According to r2SCAN, Li₂HfO₃ (lithium hafnate) (C2/c, no. 15) has a cell volume per atom of 9.9 A^3/atom.